Simulation summary

the gas-phase dissociative electron attachment e⁻ + Ru(CO)4(NCMe) → Ru(CO)4⁻ + MeCN (NCMe: acetonitrile) was studied in PBE0-D3(BJ)//ωB97X-D3(BJ) (remark: not checked against measurements), where its thermochemical reaction threshold ΔE(0 K) equals -1.04 eV.

Ge on In's site next to interstitial F in bixbyite In2O3 (space group Ia-3) (charge +1, spin 1/2, on the In site with 6 O at a mean 2.18 Å, about C1 symmetry, nucleus: F with 2 In at 2.10 to 2.14 Å and 1 O at 2.34 Å, part of the defect, 2.34 Å from the atom with the most spin) was studied in r2SCAN on HSE06 geometries (remark: a lower, rearranged state exists; in a test radical the isotropic part was over 25% off the all-electron value), where its a$_{iso}$(¹⁹F) equals 88.1 MHz and its axial component b of the fluorine-19 hyperfine interaction (A∥ = a$_{iso}$ + 2b) equals 115 MHz.

Within B2GP-PLYP-D3(BJ)//ωB97X-D3(BJ), the gas-phase dissociation CrO2Cl → CrOCl + O (remark: not checked against measurements; spin-contaminated) is found to have a bond cleavage energy at 0 K of 3.69 eV.

Within DD-RSH-CAM, a chromium interstitial defect in alpha-quartz SiO$_2$ (space group P3$_2$21) (remark: a lower state may be missing; less sure for a partly filled d or f shell; the carriers may be the host's own; a charge may not be stable; the host's gap may be too wide; this method missed its lab check) is found to have a (+4/+3) CTL above the VBM of 0.85 eV, a (+4/+3) CTL below the CBM of 10.08 eV, a (+3/+2) CTL above the VBM of 1.74 eV and a (+3/+2) CTL below the CBM of 9.18 eV.

Within harmonic transition-state theory on rev-vdW-DF2, CH$_2$C* dissociation into CH$_2$* and C* on the Al/Ir-terminated IrAl(110) surface (remark: this method missed its lab check on barriers) is found to have a log10 of the forward rate constant in s⁻¹ at 200 °C of -8.6, a log10 of the forward rate constant in s⁻¹ at 300 °C of -4.9, a log10 of the forward rate constant in s⁻¹ at 400 °C of -2.3 and a log₁₀(k_−1/s⁻¹), reverse step, per site with θ = 1 for each reacting adsorbate, T = 300 °C of 4.5.

Interstitial N in beta-Si3N4 (space group P63/m) (net spin 1 μB at charge 0 and 0 μB at charge -1, in a metastable form at charge 0) was studied in DFT-HSE06, where its ΔQ in the one-dimensional configuration coordinate diagram (0/-1) equals 2.36 amu^½ Å and its maximum ionic displacement between the 0 and -1 charge states equals 0.34 Å.

Within DFT-r2SCAN, B migration by the vacancy mechanism in cubic Sc2O3 (space group Ia-3) (path: the lowest for long-range travel, on Sc's site, paired with a vacancy of Sc, charge -3) (remark: a rival form or path lies close; not checked against measurements) is found to have a migration volume (positive if pressure raises the barrier) of -0.8 Å^3, a minimum ∂E$_m$/∂ε$_{biax}$ over orientations, (001) plane, tensile strain positive of -131 meV/%, a biaxial strain sensitivity of the activation energy for migration, (001) plane, tension positive, signed maximum over orientations of 216 meV/%, a lowest (signed) strain coefficient of the migration energy among orientations, under uniaxial tension along [110] of -65 meV/% and a largest (most positive) strain coefficient of the migration energy among orientations, under uniaxial tension along [110] of 109 meV/%.

Within DFT-HSE06, sulfur at the tellurium position in alpha-GeTe (remark: this method missed its lab check) is found to have a stable dopant charge state q (the only one) of 0.00 e.

A vacancy on the oxygen sublattice neighboring a hydrogen interstitial defect in corundum (Al$_2$O$_3$) (charge 0, spin 1/2, about C1 symmetry, nucleus: Al with 5 O at 1.87 to 2.02 Å, with the most spin) was studied in DD-PBE0 on HSE06 geometries (remark: this charge is never the stable one; the isotropic part lacks core polarization), where its ²⁷Al Fermi contact coupling A$_{iso}$ equals 822 MHz and its ²⁷Al dipolar hyperfine coupling b (A$_∥$ = a$_{iso}$ + 2b) equals 30.7 MHz.

Within r2SCAN+rVV10, polar orthorhombic (Pca21) HfO2 with La on 12.5% of the cation sites and compensating vacancies on 3.12% of the O sites (stress-free, one quasi-random Hf28La4O62 cell) is found to have a density of 9.838 g/cm^3 and an effective frequency of the polar phonons of 278 1/cm.

Br in place of one Mo atom 4.1 Å below the Si-terminated Mo3Si(110) surface was studied in rev-vdW-DF2 (remark: this method missed its lab check on pure metals), where its substitution energy of Br for Mo (Br referenced to gas-phase HBr minus ½ H$_2$, Mo to solid Mo) equals 4.49 eV.

Within rev-vdW-DF2//r2SCAN+rVV10, the reaction Hf(HCOO)* + Cl* + HCOOH(g) → Hf(HCOO)2* + HCl(g) at a top Hf atom (originally bonded to 4 O and 3 Cl) on surface-chlorinated monoclinic HfO$_2$($\bar{1}$11) (Cl coverage: 9.2 atoms/nm²) (1.31 nm² cell) (remark: not checked against measurements; a state may be metastable; includes the strain of a crowded layer; may include a rearrangement of the surface) is found to have an energy of reaction for ligand uptake of -0.77 eV.

polar o-HfO$_2$ co-doped on the cation sublattice with Y (6.25%) and Ta (6.25%) (stress-free, one quasi-random Hf28Y2Ta2O64 cell, uniform polarization reversal with the polar and spacer layers swapping roles) was studied in DFT-PBEsol (remark: the same calculation in r2SCAN+rVV10 missed its lab check; another path to the same state is lower; real films switch at far lower fields), where its ideal coercive field from the steepest point of the switching energy profile, forward equals 15.0 MV/cm and its ideal coercive field from the steepest point of the switching energy profile, backward equals 14.9 MV/cm.

Within BEEF-vdW on rescaled rev-vdW-DF2 geometries, substitutional Ge at the Al site 2.7 Å below the Al-terminated γ-TiAl(110) surface (indices of the four-atom cell) (remark: the same calculation in rev-vdW-DF2 missed its lab check on pure metals) is found to have a substitutional formation energy E$_{form}$ (Ge supplied by solid germanium, Al removed to solid aluminum) of -0.09 eV and a segregation energy E$_{seg}$ with respect to the same type of site at a depth of 5.5 Å (negative if this site is favoured) of 0.05 eV.

Within PBEsol on rescaled r2SCAN geometries (VASP), interstitial Li at the (3,1) single Shockley stacking fault on the (0001) plane of hexagonal SiC (space group P6$_3$mc) (4H polytype, Zhdanov numbers counted towards the Si face, charge +1) (remark: not checked against measurements; uncertain by about 0.005 eV from the potential step across the fault) is found to have a ΔE$_{seg}$ (most stable site in or adjacent to the polar fault vs. the side where the guest is lower in energy, < 0 if bound) of 0.013 eV.

Within transition-state theory on optB88-vdW//r2SCAN+rVV10, the reaction O-H* + SnCl4 → O-SnCl3* + HCl on amorphous Si2N2O with 1.7 NH2, 3.4 OH and 3.4 NH per nm² (1.18 nm² cell, gas at 10 Pa) (remark: r2SCAN+rVV10 missed its lab check on sticking probabilities; its edge-sharing tetrahedra may be unusually reactive; one patch of a glass that a learned potential made; the slab has a lower form; with estimated vibrations) is found to have an Arrhenius activation energy of the surface reaction starting from the adsorbed state at 250 °C of 0.75 eV, a log10 of the rate constant from the adsorbed state in s⁻¹ at 250 °C of 5.3, a log10(k$_{rev}$/s⁻¹) at 250 °C of 11.7 and a base-10 logarithm of the reactive sticking coefficient, 250 °C of -1.9.

Si at the Rh(111)/β-Si$_3$N$_4$(0001) coincidence interface (one solute atom per 1.56 nm², matched at 25:3 surface cells, rotated by 30°, Si3N4 strained by 2% and 2%) was studied in DFT-PBEsol (remark: the same calculation in r2SCAN missed its lab check; an idealized interface, with no sites tried inside the Si3N4; includes a transfer of charge that parted faces wouldn't have), where its ΔW$_{sep}$ per solute atom (Rice-Wang), solute on the Si$_3$N$_4$ fracture surface, negative for embrittlement equals 2.33 eV.

Within RPBE//rev-vdW-DF2, SiH adsorbed on Mo(111) (1.2 nm² cell) is found to have an average formation energy per adsorbate at a coverage of 0.8 nm⁻², relative to gas-phase SiH$_4$ and H$_2$ of -1.69 eV, an average formation energy per adsorbate at a coverage of 5.8 nm⁻², relative to gas-phase SiH$_4$ and H$_2$ of -1.94 eV, an average formation energy per adsorbate at a coverage of 9.2 nm⁻², relative to gas-phase SiH$_4$ and H$_2$ of -1.49 eV, an average formation energy per adsorbate at a coverage of 10.0 nm⁻², relative to gas-phase SiH$_4$ and H$_2$ of -1.43 eV, an average formation energy per adsorbate at a coverage of 10.8 nm⁻², relative to gas-phase SiH$_4$ and H$_2$ of -1.32 eV and an average formation energy per adsorbate at a coverage of 11.6 nm⁻², relative to gas-phase SiH$_4$ and H$_2$ of -1.20 eV.

the reaction Al(hfac)Cl2* → AlCl2* + hfac* on Al-terminated θ-CuAl2(001) (hfac: hexafluoroacetylacetonate) was studied in RPBE//rev-vdW-DF2 (remark: this method puts whole depositions too far uphill; the surface itself rearranges), where its ΔE of reaction with adsorbates at infinite separation equals -0.18 eV.

F at a vacancy trap site in cubic W (space group Pm$\bar{3}$n) (the lowest of the inequivalent W sites, F next to 3 W, including the vacancy's formation, F taken from F2 gas) was studied in PBEsol on rescaled r2SCAN geometries (remark: not checked against measurements), where its dissolution energy neglecting zero-point vibrations equals 2.54 eV and its solution energy including r2SCAN zero-point energy equals 2.57 eV.

a 3-atom Cu cluster on bare Si0.5Ge0.5(100), with buckled dimers (p(2×2)) (lowest form found, unreacted with the surface) was studied in rev-vdW-DF2 (remark: the same calculation in r2SCAN+rVV10 missed its lab check), where its energy gain per atom on clustering of isolated adatoms (positive if clustering is favorable) equals 0.47 eV, its excess energy per atom relative to the bulk metal equals 0.66 eV and its per-atom atomization energy of the supported cluster, to free atoms and the bare surface equals 2.94 eV.

Within DFT-PBEsol, cubic Rh (space group Fm$\bar{3}$m) (under a constant hydrostatic pressure of 8 GPa, in shear on (111) along [11-2], other stresses relaxed, stress and strain counted from the hydrostatic state) is found to have a true shear stress at a shear strain of 15.7% of 15.1 GPa, a true shear stress at a shear strain of 17.5% of 14.9 GPa and a true shear stress at a shear strain of 21% of 12.9 GPa.

The complex of two fluorine atoms replacing two copper atoms in cubic Cu (space group Fm$\bar{3}$m) (108-site supercell) was studied in DFT-r2SCAN (remark: this method missed its lab check on indium's pairs in Cu and Ag; the two sharing one site, which wasn't tried, may be lower), where its E$_b$ of the most stable configuration found (E$_b$ > 0 for attraction) equals 0.592 eV.

Within ωB97M-V/SMD//B3LYP-D4, the splitting of the silicon model compound SiH$_2$(OH)-SiH(SiH$_3$)$_2$ at the Si-Si bond by the HF$_2$⁻ anion in water (3 further explicit waters, etchant at 1 mol/L, associative path) (remark: this method missed its lab check; the change with temperature is unreliable) is found to have a ΔG‡(80 °C, largest rise from reactants or any earlier minimum) of 60.4 kJ/mol and a log10(k$_{Eyring}$/s⁻¹) per bond at 80 °C with 1 mol/L etchant of 3.9.